r²SCAN+rVV10 run on slab model of the orthorhombic Pca21 HfO2 (101) surface (free-standing, 8 cation layers), polar c axis, coverage of 1 NH3 per 36 Å² on each face (remark: not checked against measurements; it may have no barrier to the lower form; only metastable) finished: eff. coordination no., cation layer 7 from the positive-polarization side = 6.2, eff. coordination no., cation layer 8 from the positive-polarization side = 5.6
r²SCAN+rVV10 run on slab model of the orthorhombic Pca21 Hf0.5Zr0.5O2 (101) surface (free-standing, 16 cation layers), P ∥ c, alternating Hf/Zr planes, unpassivated (remark: not checked against measurements; it may have no barrier to the lower form; only metastable) finished: eff. coordination no., cation layer 7 from the positive-polarization side = 6.5, eff. coordination no., cation layer 8 from the positive-polarization side = 6.5, eff. coordination no., cation layer 9 from the positive-polarization side = 6.5, eff. coordination no., cation layer 10 from the positive-polarization side = 6.5, eff. coordination no., cation layer 11 from the positive-polarization side = 6.5, eff. coordination no., cation layer 12 from the positive-polarization side = 6.4
r²SCAN+rVV10 run on a free-standing (011) film of 16 cation layers cut from monoclinic (P21/c) ZrO2, bare (remark: not checked against measurements) finished: effective CN in cation plane 7, numbered from the surface inward and averaged over both faces = 6.7, effective CN in cation plane 8, numbered from the surface inward and averaged over both faces = 6.7